At the r²SCAN level, a (100)-oriented Pd5Ta surface [#12] shows a γ_surf of 1.77 J/m2.
According to r²SCAN, InAlSb2 [P-4m2] has a ΔE_f of -0.25 eV/atom.
At the LDA level, NdNi6Ge4 [P-6m2] shows a density of 9.03 g cm⁻³, a decomposition energy (negative if stable) of 11 meV atom⁻¹ and a density of states at the Fermi level of 0.64 per eV per atom.
At the r²SCAN level, Sc5Si4 [Pnma] (remark: the magnetic order is undecided) shows a maximum local magnetic moment of 0.18 μB, a saturation magnetic polarisation J_s of 0.09 T, a magnitude of the spin polarisation P at the Fermi energy of 27 % and an energetic preference for ferromagnetism over the lowest-lying alternative ordering of 2 meV per magnetic atom.
At the r²SCAN+rVV10 level, Cu2Hf3 [#136] (non-spin-polarized) shows a density of 12.53 g cm⁻³, an atomization energy per atom of 5.75 eV/atom and a density of states at the Fermi level of 1.475 per eV per atom.
According to r²SCAN+rVV10, a (001)-oriented GaIn7Se20 surface [#8] has a γ_surf of 0.25 J/m2.
At the HSE06 level, AlRbF4 [#59] shows a theoretical bandgap energy of 9.58 eV.
According to r²SCAN, Zn4Li10O9 [#137] has a ΔE_f of -1.88 eV/atom.
According to r²SCAN, BeNb48Si15 [#1] has an average volume per atom of 16.9 Å³/atom.
According to HSE06, Cu2CaO2 [#141] has a theoretical smallest direct gap of 2.75 eV.
According to HSE06+D3, SnHgSe [#67] has a density of 8.74 g cm⁻³ and a decomposition energy (negative if stable) of 53 meV atom⁻¹.
At the the study of a defect (r²SCAN, along one configuration coordinate) level, the Mn(P) defect in β-CdP2 [#96] shows a defect luminescence FWHM at 300 K of 0.25 eV and a total Huang-Rhys (HR) factor of the defect centre of 10.3.
At the r²SCAN level, the F(i) defect in Nb3B2 [#127] shows an E_b of one added F atom of -0.47 eV, a V(host + one F atom) − V(host) of 9.1 Å^3 and a F-induced change in net cell magnetic moment (one atom added) of 0.00 μB.
At the r²SCAN+rVV10 level, BiGa2La5 [#140] shows a maximum local magnetic moment of 0.08 μB, a saturation magnetic polarisation J_s of 0.04 T, a magnitude of the spin polarisation P at the Fermi energy of 24 % and an energetic preference for ferromagnetism over the lowest-lying alternative ordering of 10 meV per magnetic atom.
According to r²SCAN, Y3Sb2S [P-3m1] has a magnetization M of 0.00 μB/atom.
According to r²SCAN, SnIn4O8 [#12] has a ΔE_f of -1.76 eV/atom.
According to RPBE, the (001) surface of Eu2CoAl4Si2 [I4/mmm] has an energy of hydrogen adsorption with the revised Perdew–Burke–Ernzerhof (RPBE) functional of 0.36 eV.
According to rev-vdW-DF2, Nb3Se2 [#164] has a density of 7.15 g cm⁻³, a decomposition energy (negative if stable) of 268 meV atom⁻¹ and a density of states at the Fermi level of 0.65 per eV per atom.
At the r²SCAN level, GdNa2Cl5 [#62] shows a G of 12 GPa and an E of 30 GPa.
At the r²SCAN level, Sc4SnTe4 [C2/m] (elements: metals) shows a lowest energy change on exchanging the positions of two dissimilar atoms of 0.76 eV.
At the r²SCAN level, CuBiOTe [#129] shows a density of 8.83 g cm⁻³, a decomposition energy (negative if stable) of 23 meV atom⁻¹, an atomization energy per atom of 3.41 eV/atom and a density of states at the Fermi level of 0.02 per eV per atom.
According to r²SCAN, Mg2TeO5 [#63] has a ΔE_f of -2.08 eV/atom.
At the r²SCAN level, the (102) surface of TbZn2Ga2 [I4/mmm] shows a γ_surf of 1.28 J/m2.
At the r²SCAN+rVV10 level, a (11-1)-oriented InI2Br surface [#1] shows a γ_surf of 0.23 J/m2.